Computed values

Crystal & Symmetry & Case & Method & Remark & Result \\
\hline
Pb4ZnSe2Te3 & I4mm & - & DFT (r2SCAN) & - & formation energy -0.5 eV per atom \\
tetragonal ordered Ba₀.₇₅Ca₀.₂₅Se & P4/mmm & - & DFT-PBEsol & without LO-TO splitting & highest zone-center phonon 188 cm⁻¹ \\
monoclinic CGeSi₃ & C2/m & - & DFT (LDA) & doubtful: it includes the strain energy of another functional's geometry & formation energy 0.3 eV per atom \\
monoclinic Au₆LiCoMn & Cm & - & DFT (r2SCAN) & - & mean distance from the Li site to its 12 nearest neighbours 2.813 Å \\
trigonal Zn₂SnSeTe₂ & P3m1 & - & TASK & - & hole mass (harmonic mean over directions) 0.368 m_e \\
FeCuC5N6O & I4mm & +0.8% biaxial strain in the (110) plane & DFT (r2SCAN) & - & volume 20 Å³ per atom \\
rhombohedral ZnAu₂IrSc₄ & R3̄m & - & PET-OMAD-S (machine-learned potential) & - & formation energy -0.8 eV per atom \\
tetragonal Pb₇Ir₂Ca & I4/mmm & - & hybrid DFT (HSE06) & - & formation energy -0.1 eV per atom \\